DFT results

Calculations on an extra Ar atom in amorphous TiSi (in one cell, at the most stable site, with nearby atoms Ti 2.58, Ti 2.60, Si 2.81, Si 2.83, Ti 3.15, Ti 3.25 Å away) with r2SCAN (remark: a most stable site has a host atom moved to another place, and a lower one may have been missed; a learned potential made the glass) yield a q_Bader(Ar) of -0.20 e, a partial atomic volume Ω_Ar (rough estimate) of 38.8 Å3 and a largest displacement magnitude among host atoms (on Si) of 1.96 Å.

Calculations on B trapped at a vacancy of Al in Ta2AlC (space group P63/mmc) (B next to 4 Al and 6 Ta) with r2SCAN yield a B Bader charge of -1.34 e and a volume of the B atom's Bader basin of 17.0 Å3.

With HSE06 on r2SCAN geometries, we obtain for a Ga atom (bonded to 4 O; 2.50 Å from the defect) at interstitial H (charge -1; as a hydroxyl; nearest metals Ga at 2.5 Å, In at 2.7 Å, In at 2.8 Å, In at 3.0 Å and Ga at 3.0 Å) in a-In–Ga–Zn–O with cation ratio In:Ga:Zn = 2:3:1 (remark: such values missed their lab check; a learned potential made the glass; it may ionize in a larger cell; metals trap two of the electrons, and in HSE06 such forms are almost never as stable as charge +1) a gallium-71 quadrupolar coupling C_Q of -24.2 MHz.

With optB86b-vdW on r2SCAN geometries, we obtain for Si diffusing by the vacancy mechanism in Ag (space group No. 225) (on the Ag sublattice, in a pair with one Ag vacancy) (remark: the same calculation in r2SCAN missed its lab check on differences between solutes) a Q with thermal equilibrium vacancies of 1.30 eV and an activation energy of diffusion at a fixed vacancy concentration of 0.35 eV.